DFT results

[r²SCAN ΔSCF on r²SCAN+rVV10 geometries] hydroxylated hexagonal La2O3(0001), with 10.0 OH per nm², O atom (in CHO2; bonded to C; accepting an H bond from O) of reacted HCOOH (split into CHO2 (on La) and H (on O)), coverage 0.83 per nm² (remark: its lab check passed, but had no case like this; one of several forms of this termination; the surface is metastable, as it has a lower form; the substrate's O line converged slowly; other products may be lower; a little less sure, as it converged slowly): binding energy offset of the oxygen 1s photoemission peak from the substrate's own peak = 3.07 eV, final-state contribution to the O 1s core-level shift relative to the substrate peak = 1.77 eV
[LAK on r²SCAN geometries] GaP (F-43m) at a substitutional O doping level of 7.7×10²⁰ cm⁻³ (P-site dopant fraction x = 3.12%), neutral dopants in a periodic supercell, undoped r2SCAN lattice parameters, without SOC (remark: not checked against measurements): calculated mean in-gap impurity-band position ⟨EIB⟩ − E_VBM = 1.58 eV, calculated energy of the in-gap impurity band bottom with respect to the valence band edge = 1.15 eV, calculated in-gap impurity band top (VBM = 0) = 1.69 eV, occupied fraction of the impurity-derived gap states = 50 %, fraction of the in-gap impurity band localized on O = 8 %, contribution of the atoms neighboring O to the in-gap impurity band = 39 %
[r²SCAN+rVV10//rev-vdW-DF2] reaction WCl6(g) + B2H6(g) → W(s) + 2 BCl3(g) + 3 H2(g) (remark: this method missed its lab check, putting depositions too far uphill): ΔE_elec of reaction = -1.52 eV, reaction Gibbs energy at 200 °C with all gaseous species at partial pressures of 1 bar = -3.73 eV, reaction Gibbs energy at 300 °C with all gaseous species at partial pressures of 1 bar = -4.10 eV, reaction Gibbs energy at 400 °C with all gaseous species at partial pressures of 1 bar = -4.48 eV
[DD-r²SCAN] m-HfO2, substitutional Lu impurity at the Hf site adjacent to a substitutional Lu impurity at the Hf site, net spin moment: 1 μB for charge +1, 0 μB for charge 0 (remark: such values missed their lab check): effective harmonic phonon energy of the q = +1 potential energy curve in the +1/0 configuration coordinate diagram = 25 meV, Franck–Condon shift dFC in charge state 0, from the geometry of charge state +1 = 1.38 eV, Huang–Rhys factor on the q = 0 potential energy surface, starting from the q = +1 structure = 44, effective harmonic phonon energy of the q = 0 potential energy curve in the +1/0 configuration coordinate diagram = 27 meV, free-to-bound emission linewidth at 0 K (electron capture in charge state +1) = 0.54 eV
[LAK on r²SCAN geometries] GaN (P63mc) with B on 1.39% of the Ga sites (6.1×10²⁰ cm⁻³), periodic array of neutral dopants, at the undoped r2SCAN lattice, no spin-orbit coupling (remark: the same calculation in HSE06 missed its lab check): calculated bandgap shift upon doping, measured between the host-like band edges = -0.029 eV
[PBE0-D3(BJ)/SMD//B3LYP-D4] aqueous cleavage of the Si-O bond of Si(OH)3-OGe(OH)3 (a cluster model of SiGe's oxide) by HF2⁻ with NH4⁺, microsolvated by 3 additional H2O, c(preassociated etchant) = 1 mol/L, associative path (remark: this method missed its lab check; in ωB97M-V/SMD it lies below a neighboring minimum, so is no barrier from that side): ΔG‡(TS2, H transfer) measured from the separated reactants at 25 °C = 24.0 kJ mol⁻¹, relative Gibbs energy of TS3 (Si-O scission, 25 °C, separated reactants = 0) = 29.6 kJ mol⁻¹
[rev-vdW-DF2] H adatom on the mixed Co/Si-terminated CoSi(100) surface with 1.9 Cp per nm² preadsorbed, surface cell area 1.56 nm²: net adsorbate charge (Bader partitioning of the electron density) = -0.22 e, ΔΦ (after minus before adsorption) = 0.07 eV, ω_max of the adsorbate (harmonic) = 1819 cm⁻¹
[PBE0-D3(BJ)/SMD//B3LYP-D4 with no outer waters] the aqueous conversion of [Hg(C3H3O4)(H2O)4]⁺ (distorted trigonal bipyramidal, singlet, ligand bound by 1 carboxyl O, protonated at carboxyl O) to [Hg(C3H3O4)(H2O)5]⁺ (octahedral, singlet, ligand bound by 1 carboxyl O, protonated at carboxyl O), balanced by liquid water; ligand, in any protonation state: malonate (remark: not checked against measurements): standard free energy change ΔG° at 25 °C = 5.8 kJ mol⁻¹